[DFT-r2SCAN] MgO, (Na_Mg–Hᵢ) defect complex, charge 0, Cs symmetry, local vibrational mode: the highest of 3, mainly a stretch of O-H: deuterium isotopic shift Δν in the harmonic approximation (D substituted for the defect H) = -980.7 cm⁻¹, harmonic isotopic frequency ratio ω_H/ω_D (D substituted for the H atom of the defect) = 1.372, ¹⁶O → ¹⁸O isotope shift of the harmonic frequency for an O atom 0.96 Å from the defect H atom = -12.3 cm⁻¹
[DFT-HSE06] alpha-quartz SiO₂, (Hf_Si–Sn_Si) defect complex, charge +1, spin 1/2, about C1 symmetry, nucleus: Si with 4 O at 1.61 to 1.62 Å, 4.74 Å from the atom with the most spin (remark: the isotropic part lacks core polarization): isotropic part of the ²⁹Si hyperfine tensor = 0.64 MHz, axial component b of the ²⁹Si hyperfine tensor (A∥ = a + 2b) = -0.10 MHz
[B3LYP-D4/C-PCM] third intermediate in the aqueous oxidation of the Ge-Si bond of Ge(SiH3)(OH)2-SiH3 (a cluster model of SiGe) by H2O2, 6 further explicit waters, etchant at 1 mol/L, multistep oxidation; at this point: with the bond broken and nothing in its place: r(Ge–Si_leaving) = 4.095 angstrom
[LDA on r2SCAN geometries] TiGe2 in Fddd, slip by 1/2[01-1] on (011), between atomic planes 2.18 Å apart, axes b < a < c (remark: not checked against measurements): γ_us (normal relaxation only) = 1493 mJ/m²
[harmonic transition-state theory on r2SCAN+rVV10//rev-vdW-DF2] reaction SiH₄* → SiH₃* + H* on Si-terminated TaSi₂(10-12) precovered with 7.9 CH₃O per nm², 1.53 nm² cell (remark: the same calculation in rev-vdW-DF2 missed its lab check on clean surfaces' barriers; the layer has a lower arrangement that the search missed; the surface itself rearranges; counts from the reactant's rearranged layer; the top may be too high, as its layer is in a higher form than the reactant's; the search may have missed a lower arrangement of the layer; may include a further rebuilding of the surface; any barrier to entering the layer is left out): log10 of the reactive uptake coefficient at 300 °C, excluding site blocking by the layer = -2.7
[harmonic transition-state theory on RPBE//rev-vdW-DF2] the reaction cyclo[CH(SiI)CHCHCHCH]* → cyclo[CH(Si)CHCHCHCH]* + I* on Si/Ti-terminated C54-TiSi2(131) (axes a < b < c): base-10 logarithm of the forward reaction rate constant in s⁻¹ at 200 °C = 8.6, base-10 logarithm of the forward reaction rate constant in s⁻¹ at 300 °C = 9.2, base-10 logarithm of the forward reaction rate constant in s⁻¹ at 400 °C = 9.7, log10 of the backward rate constant in site⁻¹ s⁻¹ at 300 °C and unit coverages = -1.9
[PBEsol on HSE06 geometries] alpha-Al₂O₃ in R-3c, (Hf_Al–N_O) defect complex, charge -1, spin 1/2, about C1 symmetry, nucleus: Al with 6 O at 1.85 to 2.00 Å, 3.46 Å from the atom with the most spin: ²⁷Al C_Q = -5.70 MHz, site spin magnetisation (Voronoi-cell integration) = 0.004 electrons
[DFT-r2SCAN] Hf at the Rh/TiN coincidence phase boundary with (111) planes facing each other and Ti-terminated TiN, one solute atom per 1.00 nm², matched at 16:13 surface cells, rotated by 13.9°, TiN strained by -0.4% and -0.4% (remark: not checked against measurements; an idealized interface, with no sites tried inside the TiN): min E_seg vs. substitutional solute in bulk Rh (E_seg < 0: segregation favored) = 0.07 eV
[PBEsol ΔSCF on r2SCAN+rVV10 geometries] β-Si₃N₄(0001) (6.0 NH₂/nm², 6.0 NH/nm²), N atom (in H5N2Si; bonded to 2 H and N) of the adsorbed product of the step N-SiH2Cl* + N2H4 → N-SiH2(NHNH2)* + HCl (earlier: SiH2Cl2 binds at N-H and loses Cl as HCl), coverage 0.67 per nm² (remark: not checked against measurements; the product may have lower forms): N 1s binding energy minus that of N bonded to 2 H and N in gaseous N₂H₄ = -1.88 eV
[ωB97M-V/SMD//B3LYP-D4] third TS of the aqueous YCl₂(H₂O)-OY(OH)₂(H₂O) + H₃PO₄ reaction (Y-O bond-breaking pathway, cluster model of Y₂O₃), 3 further explicit waters, etchant at 1 mol/L, a path on which the metal first binds the new group; at this point: H transfer: bond order (Wiberg) of the Y–O linkage to the departing fragment = 0.27, IAO atomic charge at the Y centre = 1.18 e, partial charge on the leaving oxygen from intrinsic atomic orbital analysis = -0.74 e
[DFT-HSE06] m-HfO₂, (Sn_Hf–Ta_Hf) defect complex, in its lowest form at each charge (remark: not checked against measurements): P_min (q = +1, E_F at VBM), lowest principal value of the elastic dipole tensor P_ij (P > 0 for expansion) = -8.5 eV, intermediate principal component of the defect elastic dipole in charge state +1, Fermi energy at the valence-band maximum, positive for a defect that expands the host = -5.5 eV, maximum eigenvalue of the elastic dipole tensor P_ij for q = +1 and E_F = E_VBM (positive = expansive) = 1.2 eV
[DFT-r2SCAN] Tb-doped, O-deficient tetragonal Hf₀.₅Zr₀.₅O₂ (P42/nmc) with Tb on 6.25% of cation sites and compensating vacancies on 1.56% of O sites, stress-free, one quasi-random Hf15Zr15Tb2O63 cell (remark: not checked against measurements): ε_∞ (mean) = 4.86
[DFT-r2SCAN] AlN, (Ga_Al–Ge_Al) defect complex, charge -1, atom: N with 2 Al at 1.85 to 1.87 Å, 1 Ga at 1.94 Å and 1 Ge at 2.01 Å, 1.9 Å from the defect: net Bader charge on N in the ground state = -2.00 e, shift in the QTAIM atomic charge of N from its value in the defect-free crystal = 0.41 e
[HSE06 + one-dimensional multiphonon theory] hexagonal La₂O₃ in P-3m1, Sc_La defect, net spin 1 μB at charge +1 and 0 μB at charge 0 (remark: the host also self-traps holes; from an extrapolated curve; such values missed their lab check badly, and real capture can be far faster): σ_p (direct multiphonon, 300 K, q = 0) = 1.6e-15 cm², σ_p (direct multiphonon, 150 K, q = 0) = 1.7e-15 cm², σ_p (direct multiphonon, 450 K, q = 0) = 1.6e-15 cm², C_p (300 K, direct multiphonon capture, defect charge q = 0 before capture) = 1.3e-08 cm³/s, apparent activation energy E_σ for hole capture at charge 0, from the cross-section near 300 K = 0.00 eV
[DFT-r2SCAN] CoAl in Pm-3m, one Br atom captured by the Al monovacancy, Br next to 8 Co and 6 Al (remark: run without spin, though r2SCAN would give the crystal moments): net Bader charge of bromine = -0.49 e, QTAIM atomic basin volume of Br = 15.2 Å^3
[optB88-vdW//rev-vdW-DF2] dissociation of adsorbed CH₃NC(CH₃)NCH₂ into adsorbed CH₃NC(CH₃)N and CH₂ on Ni/Si-terminated NiSi(010) (lattice parameters b < a < c) (remark: not checked against measurements): reaction energy E_rxn, non-interacting separate adsorbates = -0.20 eV
[DFT-r2SCAN] silicon vacancy close to the Si(001)/Al₂O₃ interface, 8.6 Å into the Si from interface 1, the upper (001) face of Si against Al2O3, at a site bonded to 4 Si (remark: one site in one model; a nearby site is lower; a lower state of another sort isn't counted; the same calculation in HSE06 missed its lab check): E_t − E_v (+1/0), Si = 0.07 eV
[LAK with a full core hole on r2SCAN geometries] amorphous form of In₂O₃, O atom (neighbours In at 2.09 Å (which has 6 O), In at 2.16 Å (5 O), In at 2.19 Å (5 O), In at 2.26 Å (6 O)), defect-free, quenched sample 7, 1 eV broadening, energy scale calibrated to ZnO's measured peak (remark: not checked against measurements; a learned potential made the glass): X-ray absorption cross-section σ at O K-edge peak 1 of 2 = 1.06 Mb, absolute height of the 2nd of 2 peaks in the oxygen K-edge absorption spectrum = 0.72 Mb
[DD-PBE0 on HSE06 geometries] monoclinic Ga₂O₃, (Be_Ga–Ca_Ga) defect complex, charge -1, spin 1/2, on the Ga site with 4 O at a mean 1.84 Å and the Ga site with 6 O at a mean 2.00 Å, about C1 symmetry, nucleus: Ga with 6 O at 1.92 to 2.06 Å, 2.06 Å from the atom with the most spin: e²qQ/h for ⁶⁹Ga = 17.8 MHz, site spin magnetisation (Voronoi-cell integration) = -0.005 electrons
[r2SCAN+rVV10 on rescaled rev-vdW-DF2 geometries] Nb in place of one Co atom 3.8 Å below the Co/Si-terminated CoSi2(110) surface (remark: the same calculation in rev-vdW-DF2 missed its lab check on pure metals; metastable, as the impurity lies lower away from the site): substitution energy ΔE_sub (Nb source: solid Nb, Co sink: bulk ferromagnetic Co) = 2.25 eV
[LC-ωPBE-D3(BJ)/SMD//B3LYP-D4] the aqueous cleavage of the Si-Si bond of Si(OH)3-SiH(SiH3)2 (a cluster model of silicon) by water, 3 further explicit waters, in pure water, associative path (remark: this method missed its lab check; the change with temperature is unreliable): decadic logarithm of the Eyring–Polanyi rate per bond in s⁻¹ at 80 °C in neat water = -3.2, decadic logarithm of the Eyring–Polanyi rate per bond in s⁻¹ at 160 °C in neat water = -2.0
[binary-encounter-Bethe (BEB) theory on G0W0 levels//ωB97X-D3(BJ)] gaseous Zr(NH2)(NMe2), name: amido(dimethylamido)zirconium (remark: not checked against measurements; a ground state's spin is unsure; spin-contaminated): Maxwellian EII rate coefficient at kT_e = 2 eV = 3.3e-15 m³/s, Maxwellian EII rate coefficient at kT_e = 3 eV = 1.3e-14 m³/s, Maxwellian EII rate coefficient at kT_e = 5 eV = 4.9e-14 m³/s, Maxwellian EII rate coefficient at kT_e = 10 eV = 1.7e-13 m³/s
[r2SCAN ΔSCF on r2SCAN+rVV10 geometries] bare (111)-oriented copper surface, Br atom (bonded to 3 Cu of the surface; one of 2 alike) of reacted GaBr3 (split into BrGa (on Cu) and 2 × Br (on Cu)), coverage 1.14 per nm² (remark: its lab check passed, but had no case like this; other products may be lower): Br 3d5/2 core-level binding energy relative to E_F (calibrated against one experimental peak) = 68.67 eV
[DFT-r2SCAN] orthorhombic Hf₀.₅Zr₀.₅O₂ sandwiched between two TiN(111) electrodes, Ti atom (bonded to 5 N at 2.04 to 2.13 Å and 1 O at 2.24 Å; bonded to the added O; 2.3 Å into the electrode from the electrode's outer plane that the polarization points away from) at O on N's site (3.5 Å into the electrode from the electrode's outer plane that the polarization points towards) in a stack (remark: one small model of the interface; the stack's own moments are left out): ground-state net Bader charge on the titanium atom = 1.79 e
[DFT-PBEsol] bare GaN(10-10), band of the antisymmetric deformation of CH3 bonded to N (mixed with the umbrella of CH3 bonded to N; the lower in wavenumber of 2 such; 2 modes per cell) at the reacting site after the step SiMe3(NMe2) → SiMe3* + NMe2*, 1.0 nm² cell (remark: not checked against measurements; the product may have lower forms; rough, from few k-points): in-plane IR intensity per cell (x + y) = 18 km/mol
[r2SCAN on PBEsol geometries] PtAl2 in Fm-3m, randomly placed Pt atoms on Al sites, 5.8 per 100 lattice sites, or 9% of the Al sites: approximate percentage of the projected density of states at E_F on Al atoms = 22 %, approximate percentage of the projected density of states at E_F on Pt atoms = 78 %
[transition-state theory on RPBE//r2SCAN+rVV10] H-covered Ge(001)-2×1, reaction GaCl3(g) + H* → GaCl2* + HCl(g) (exchange with a surface group; the two bonds swap partners) at a surface Sn atom next to Ge, 2.56 nm² cell (remark: not checked against measurements): log10 of the number of barrier crossings per second per free site from the gas at 1 Torr, 300 °C = -5.0, log10 of the number of barrier crossings per second per free site from the gas at 1 Torr, 400 °C = -3.9, log10 of the number of barrier crossings per second per free site from the gas at 1 Torr, 500 °C = -3.1
[PBE0-D3(BJ)//ωB97X-D3(BJ)] exchange reaction SiH₂I₂(g) + Ga(CH₃)₃(g) → SiHI₂CH₃(g) + GaH(CH₃)₂(g) (remark: not checked against measurements): ΔH_rxn at 298 K = -25.1 kJ mol⁻¹
[DFT-r2SCAN] amorphous indium zinc oxide with an atomic In:Zn ratio of 1:2, Zn atom (bonded to 4 O; 2.37 Å from the defect) at interstitial H (charge -1; as H on metal; nearest metals Zn at 1.6 Å, In at 1.8 Å, Zn at 2.4 Å, Zn at 2.9 Å and Zn at 3.1 Å) (remark: not checked against measurements; a learned potential made the glass; usually not the lowest form at this charge; without the cell's charged background, about 0.2 eV higher per unit of positive charge; with the core hole its sign may differ): Zn 1s XPS binding energy shift (initial-state approximation) referenced to the mean of all Zn sites in the defect-free film = 0.01 eV, Zn 1s binding energy shift without final-state effects, relative to the same atom in the absence of the defect = 0.00 eV
[LAK on r2SCAN geometries] amorphous oxide with a metal composition of In:Ga:Zn = 10:1:1, O atom (neighbours Ga at 1.88 Å (which has 4 O), In at 2.05 Å (5 O), In at 2.14 Å (3 O); 2.66 Å from the defect) at an O vacancy with one H 2.3 Å away (charge -1; as H on metal; the missing O was bonded to 3 In; the metals nearest to the vacant site are In at 1.5 Å, In at 1.9 Å, In at 2.3 Å, In at 3.1 Å and In at 3.5 Å) (remark: such values missed their lab check; a learned potential made the glass; it may ionize in a larger cell; metals trap two of the electrons, and in HSE06 such forms are almost never as stable as charge +1): ¹⁷O quadrupole coupling constant (C_Q) = 5.77 MHz, η (EFG) = 0.36
[ωB97M-V/SMD//B3LYP-D4] aqueous cleavage of the Si-As bond of SiH2(OH)-AsH2 (a cluster model of arsenic-doped silicon) by acid hydrolysis with H3O⁺, 3 further explicit waters, etchant at 1 mol/L, associative path (remark: this method missed its lab check; probably too high, as the hydronium must stay beside the bond): electronic complexation energy (reactant complex minus separated reactants) = -31.5 kJ mol⁻¹, electronic energy of the first transition state relative to the separated reactants (2 H transfers) = 32.6 kJ/mol, electronic energy of the first intermediate relative to the separated reactants (with the bond whole) = 8.5 kJ/mol, E_elec rel. to isolated reactants (2nd intermediate, adduct) = -13.2 kJ mol⁻¹, electronic energy of the product complex relative to the isolated reactants = -87.5 kJ mol⁻¹
[harmonic transition-state theory on RPBE//rev-vdW-DF2] reaction RuCp2* → Ru(Cp)* + (Cp)* on Ru(10-15) precovered with 1.8 (Cp) per nm², 1.69 nm² cell (remark: may be too fast, as any rise to the separated fragments isn't counted): log10 of the reactive uptake coefficient at 300 °C, excluding site blocking by the layer = -10.9